- In-doped stepped Ir(211) (one dopant atom on the Ir site 4.6 Å below the surface): BEEF-vdW on rescaled rev-vdW-DF2 geometries (remark: the same calculation in rev-vdW-DF2 missed its lab check on pure metals) substitution energy (In taken from gaseous InH3 minus 3/2 H2, Ir returned to solid Ir) -1.21 eV
- clean copper (111) surface, reaction Si2Cl6 → Si2Cl5* + Cl* at a full inhibitor layer of butanethiol (bound by BuSH → C4H9S* + ½ H2; 6.1 per nm²), 1.48 nm² of surface per supercell: rev-vdW-DF2//r²SCAN+rVV10 (remark: not checked against measurements; a surface atom is drawn up, over an unknown barrier; from a constrained structure, not a true saddle; its electronic state is in doubt) transition-state energy (relative to the separated reactants) 4.75 eV, activation barrier (from the adsorbed state) 5.10 eV, shift of the transition-state energy by the inhibitor (inhibited less uninhibited surface, each at its best site) 4.49 eV
- reaction SiOH* → OH* + Si* on Si-terminated tetragonal WSi2(112): r²SCAN+rVV10//rev-vdW-DF2 (remark: the same calculation in rev-vdW-DF2 missed its lab check; no saddle, as the path falls straight to the products) energy of the proposed path's top above the adsorbed reactant 0.51 eV
- HfZrO4 (Pc), Ge on Hf's site, polar orthorhombic phase, Hf and Zr in alternate (001) planes, charge +1, spin 1/2, about C1 symmetry, nucleus: Zr with 7 O at 2.01 to 2.39 Å, 2.39 Å from the atom with the most spin: r²SCAN on HSE06 geometries (remark: the isotropic part lacks core polarization; in a test radical the isotropic part was over 25% off the all-electron value) axial ⁹¹Zr hyperfine coupling b (A∥ = a + 2b) -0.43 MHz
- TaB2 (P6/mmm, hexagonal), Co_i: RPBE on r²SCAN geometries (remark: not checked against measurements; it pushes an atom of B off its site) solution energy (against bulk Co) 3.79 eV
- initially unpassivated InP(110) with hydrogen adsorbed to an areal density of 2.7 atoms/nm², periodic surface cell, 1.47 nm² in area: HSE06//r²SCAN+rVV10 (remark: r2SCAN+rVV10 missed its lab check on level shifts) shift of the vacuum level from the unmodified surface (against the potential deep in the slab) -0.06 eV
- third activated complex of the reaction in which an aqueous H2PO4⁻ ion breaks the silicon–oxygen bond of the SiO2 model compound Si(OH)2F-OSiH3, 3 further explicit waters, etchant at 1 mol/L, associative path; at this point: Si-O breaks: ωB97M-V/SMD//B3LYP-D4 Si-O Wiberg bond order (bond to the leaving group) 0.19, intrinsic atomic orbital charge on the central Si 1.95 e, intrinsic atomic orbital charge on the leaving O -0.88 e
- the reaction BC* → B* + C* on Rh(111): harmonic transition-state theory on r²SCAN+rVV10//rev-vdW-DF2 (remark: the same calculation in rev-vdW-DF2 missed its lab check on barriers; the slab's lower magnetic state isn't used) log10 of the forward rate constant in s⁻¹ (200 °C) 4.4, log10 of the forward rate constant in s⁻¹ (300 °C) 5.9, log10 of the forward rate constant in s⁻¹ (400 °C) 7.0, log10 of the backward rate constant in s⁻¹ (300 °C, per site at unit coverages) 2.3
- otherwise H-covered 3C-SiC(001)-2×1, band of the Si-H stretch of SiH bonded to two C and Si (one mode per cell) at the reacting site before the step C2H2(g) → C2H2* (at the two atoms of one dimer (bare Si and bare Si)), 1.5 nm² cell: r²SCAN+rVV10 (remark: not checked against measurements) infrared intensity (per cell, field normal to the surface) 7.3 km/mol
- (10-10)-oriented 180° domain wall in ZnS with the wurtzite structure, zigzag inversion domain wall, IDB* model: HSE06 on r²SCAN+rVV10 geometries (remark: not checked against measurements; small changes of the gap are unreliable) calculated band gap (of a single domain, on the supercell's k-mesh) 3.35 eV, calculated band gap (with the walls, on the supercell's k-mesh) 3.39 eV, valence band edge relative to a single domain's -0.01 eV, conduction band edge relative to a single domain's 0.03 eV
- single Hf atom on freestanding 1T-ZrS2 monolayer with two S vacancies at nearest sites on opposite faces, adsorption site, 46-atom periodic sheet: r²SCAN+rVV10 highest filled level relative to the vacuum (on the atom's side) -5.27 eV, lowest empty level relative to the vacuum (on the atom's side) -5.07 eV
- Ga2O3 in the amorphous state, O atom (bonded to 3 Ga at 1.87 to 1.93 Å) (the higher in coupling of 2 such), pristine structure from quench run 4: LAK on r²SCAN geometries (remark: such values missed their lab check; a learned potential made the glass) quadrupole coupling C_Q of ¹⁷O 4.37 MHz
- AlHCl2(a) → AlCl2(a) + H(a) on the Al-terminated (001) face of θ-CuAl2: rev-vdW-DF2 (remark: this method missed its lab check) activation barrier from the adsorbed reactant 0.44 eV, energy of the transition state relative to the gas-phase reactant -1.28 eV
- GeSe2 in the amorphous state, reaction Se-Se + HF → Se-F + H-Se of one molecule with one Se-Se bond, at one 2.36 Å bond picked as typical, with the attacked Se bonded to 1 Se and 1 Ge, and the leaving Se to 1 Ge and 1 Se at an angle of 98° to the bond, with the molecule beside it, before it reacts: r²SCAN+rVV10 (remark: a learned potential made the glass) distance from the attacked Se to the leaving Se 2.37 Å, distance from the attacked Se to the molecule's F 5.03 Å, distance from the molecule's F to the transferred H 0.95 Å, distance from the leaving Se to the transferred H 2.32 Å
- CsCu4S3 (P4/mmm, tetragonal), r2SCAN-optimized geometry: LAK + Boltzmann transport with a constant mean free path (remark: the same calculation in r2SCAN missed its lab check; so anisotropic that a polycrystal's value can lie far from the mean) apparent carrier density from the size of the mean Hall coefficient at 295 K 1.14 ×10²² cm⁻³, Hall mobility at 295 K per nm of mean free path 1.76 cm²/(V s)
- reaction CH3C(O)OOH + SiH(OH)(AsH2)(SiH3) → CH3COOH + Si(OH)2(AsH2)(SiH3) in aqueous solution, undissociated species, c = 1 mol/L, pure H2O as implicit solvent only: ωB97M-V/C-PCM//B3LYP-D4 (remark: checked against only a few measurements) Gibbs energy of reaction at 25 °C -435.3 kJ/mol
- interstitial O in amorphous In-Ga-Zn oxide (In:Ga:Zn = 5:1:3), at a site where it rests at charge 0 as a peroxide ion, with O bonded to In at 2.17 Å, In at 2.21 Å, and O bonded to Zn at 2.00 Å, Zn at 2.07 Å, Zn at 2.19 Å, Fermi level at the conduction band minimum, against ½O2: HSE06 (relaxed in HSE06) (remark: a learned potential made the glass; not checked against measurements, and a related check on crystals missed; one site in one model) formation energy (charge 0) 0.82 eV, formation energy (charge -1) -0.03 eV, formation energy (charge -2) -1.10 eV
- lanthanum-doped zinc blende AlN, 16.7 at.% on the cation sublattice, cell and ions relaxed to zero stress, single Al40La8N48 SQS cell: r²SCAN+rVV10 mean Bader charge of Al 2.48 e, mean Bader charge of La 1.78 e, mean Bader charge of N -2.36 e
- amorphous In-Ga-Zn-O (In:Ga:Zn = 2:1:2), O atom (neighbours Ga at 1.85 Å (which has 4 O), Ga at 1.93 Å (5 O), In at 2.23 Å (5 O); 2.57 Å from the defect) at an O vacancy (charge 0; the missing O was bonded to 1 In, 1 Ga and 1 Zn; nearest metals Zn at 1.7 Å, In at 1.8 Å, Ga at 2.4 Å, Zn at 2.9 Å and In at 3.2 Å): r²SCAN ΔSCF (remark: not checked against measurements; a learned potential made the glass) core-level O 1s binding-energy shift (relative to its element's mean in the defect-free film) 0.05 eV
- substitutional N on the O site in amorphous In-Ga-O (In:Ga = 1:2), charge +1, as N bonded to an O, with O bonded to Ga at 1.88 Å, and N bonded to Ga at 1.90 Å, In at 2.21 Å, In at 2.22 Å: r2SCAN (remark: a learned potential made the glass; the holes would rather be in the valence band) O-N bond length 1.509 Å, highest harmonic wavenumber of the defect's atoms, with the host held 793 cm-1, Bader charge of that O -0.87 e, Bader charge of that N -0.88 e
- substitutional F on the O site in amorphous In-Zn-O (In:Zn = 1:1), O site coordinated by two Zn (1.96, 2.22 Å) and two In (2.09, 2.14 Å) in the pristine host: HISS (remark: a learned potential made the glass; not checked against measurements; one site in one model; includes a lasting rearrangement of the glass) transition level below conduction band (+1/-1) -1.09 eV
- gas-phase reaction Zr(OMe)4(NHMe2) → Zr(OMe)4 + HNMe2: a collision-limit estimate on r²SCAN-D4//PBE0-D3(BJ) (remark: not checked against measurements) log10 of an upper bound on the high-pressure rate constant in s⁻¹ (200 °C) 10.0, log10 of an upper bound on the high-pressure rate constant in s⁻¹ (300 °C) 11.3, log10 of an upper bound on the high-pressure rate constant in s⁻¹ (400 °C) 12.2
- Ga-N bond breaking by acid hydrolysis (H3O⁺, aqueous) in the Ga(OH)2(H2O)-NHGa(OH)2(H2O) cluster model of GaN, microsolvated by 3 additional H2O, c(etchant) = 1 mol/L, bond hydrolysis: LC-ωPBE-D3(BJ)/SMD//B3LYP-D4 (remark: this method missed its lab check; the metal has fewer neighbors than in many solids, so may react far more easily than its film; the metal may hold too few waters; ωB97M-V's barriers on metals are below measured ones; forms with a further bridge, which can be much lower, were left out) Gibbs energy barrier at 25 °C (largest rise from the reactants or any minimum reached first) 66.2 kJ/mol, log10 of the Eyring rate per bond in s⁻¹ (25 °C, 1 mol/L of etchant) 1.2
- Ru(cymene)(chd) adsorbed on Ru(10-11), chd: 1,3-cyclohexadiene, cymene: p-cymene: detailed balance with unit sticking on optB88-vdW//rev-vdW-DF2 (remark: the same calculation in rev-vdW-DF2 missed its lab check on binding energies) log10 of the desorption rate constant in s⁻¹ (200 °C) -2.4, log10 of the desorption rate constant in s⁻¹ (300 °C) 1.3, log10 of the desorption rate constant in s⁻¹ (400 °C) 3.8
- amorphous In-Ga oxide (In:Ga = 3:1), O atom (neighbours Ga at 1.90 Å (which has 3 O), Ga at 2.14 Å (4 O), In at 2.19 Å (6 O), In at 2.37 Å (6 O); 2.61 Å from the defect) at an O vacancy (charge 0; the missing O was bonded to 1 In and 2 Ga; nearest metals Ga at 1.6 Å, Ga at 1.9 Å, In at 2.0 Å, Ga at 3.2 Å and In at 3.2 Å), 1 eV broadening, energy scale calibrated to ZnO's measured peak: r²SCAN with half a core hole (remark: not checked against measurements; a learned potential made the glass) peak cross-section of the O K-edge absorption (1st of 4 peaks) 0.96 Mb, peak cross-section of the O K-edge absorption (2nd of 4 peaks) 0.78 Mb, peak cross-section of the O K-edge absorption (3rd of 4 peaks) 0.94 Mb, peak cross-section of the O K-edge absorption (4th of 4 peaks) 0.94 Mb
- gas-phase dissociative electron attachment e⁻ + SnMe(OH) → Sn(OH) + CH3⁻: B2GP-PLYP-D3(BJ)//ωB97X-D3(BJ) (remark: not checked against measurements) thermochemical threshold energy at 0 K 2.46 eV
- gaseous SnMe3(CH2Ph), name: (benzyl)trimethyltin: ωB97X-D3(BJ) zero-point energy 6.204 eV
- low-density non-crystalline InGaZnO4 (mass density 5.24 g/cm³), In atom (neighbours O at 2.00, 2.03, 2.15 and 2.20 Å; nearest metal Zn at 3.11 Å; 2.33 Å from the defect) at an O vacancy (charge +2; the missing O was bonded to 1 In, 1 Ga and 1 Zn; nearest metals In at 2.3 Å, Zn at 2.4 Å, Ga at 2.8 Å, In at 3.1 Å and Ga at 3.4 Å): LAK on r²SCAN geometries (remark: such values missed their lab check, which had only other elements; a learned potential made the glass) quadrupole coupling C_Q of ¹¹⁵In 650 MHz, field-gradient asymmetry η 0.56
- niobium segregated at the Mo(110)∥TiN(001) coincidence interface, interfacial solute density of one atom per 0.84 nm², 12:10 surface cells in coincidence at 26.2°, TiN side strained by -1.9% and -4.1%: r2SCAN (remark: not checked against measurements; an idealized interface, with no sites tried inside the TiN; may not be fully relaxed; the fracture surfaces are metastable) free-surface segregation energy from a substitutional site in bulk Mo (negative if bound) (solute on the Mo fracture surface) -0.24 eV
- Co (P63/mmc, hexagonal), cleavage through a sheet of Re on Co sites in the (0001) plane, 4.78 Re atoms/nm² (1 per 4 primitive surface cells), charge-neutral supercell, cleaved between atomic layers 1.98 Å apart: r²SCAN on rescaled PBEsol geometries (remark: not checked against measurements) relaxed work of separation (both faces together) 4.61 J/m²
- cyclo[C(CH2CH3)(SiCl2)CHCHCHCH] adsorbed on Si-terminated CoSi2(111): rev-vdW-DF2 net Bader charge on the adsorbate -1.91 e, work function change on adsorption (one adsorbate per 1.49 nm²) -0.32 eV, highest harmonic wavenumber of the adsorbate 3010 cm-1
- 2H-WSe2 (P63/mmc), N on Se's site next to Ta on W's site, 2H polytype, at the measured lattice, charge -1, Cs symmetry, local vibrational mode: the highest of 4: r2SCAN share of the mode's kinetic energy (on the defect's N) 0.97, angle of the motion from the c axis (for the defect's N) 81 degrees